r2SCAN with spin–orbit coupling gives AgAs2KSi (space group Cmme, #67) a spin-orbit-induced spin splitting in the valence band of 0.00 meV, a valence-band linear Rashba/Dresselhaus spin-splitting coefficient of 0.00 eV Å, a CB spin splitting of 0.00 meV and a CB spin-splitting coefficient α of 0.00 eV Å.